PET-MAD-S 1.6 (machine-learned potential) run on trigonal AgZrSe2 (P-3m1, no. 164) (remark: without LO-TO splitting) finished: top optical phonon = 211 cm-1
DFT (r2SCAN) run on HgCd5S2Te4 (P3m1) finished: density = 5.806 g/cm³, mean distance to the nearest neighbour = 2.695 Å, lattice constant a = 4.479 Å, lattice constant c = 22.01 Å, mean distance from the Hg site to its 4 nearest neighbours = 2.746 Å
DFT (PBEsol) run on tetragonal Pb2InO3F (P4/nmm, no. 129) finished: mean electron mass = 0.51 m_e
DFT (r2SCAN) run on trigonal WTa3Se4Te4 (P3m1, no. 156) (remark: doubtful: it includes the strain energy of another functional's geometry) finished: energy of formation = -0.51 eV/atom
PET-OMat-S (machine-learned potential) run on hexagonal ZrNiAs (P6_3/mmc, no. 194) (remark: without LO-TO splitting) finished: top optical phonon = 324 cm-1
mBEEF run on monoclinic HgIn2TeSe3 (Cm, no. 8) finished: energy of mixing from HgIn2Se4 and HgIn2Te4 in the P-42m structure = 4.631 meV/atom
CHGNet 0.3.0 (machine-learned potential) run on orthorhombic ordered Mg0.5Zn0.5Te (Pmc2_1, no. 26) finished: volume = 31.8 Å³/atom
r2SCAN+rVV10 run on tetragonal ordered Sc2Hf0.5Zr0.5Co3 (I4/mmm, no. 139) finished: energy of formation = -0.37 eV/atom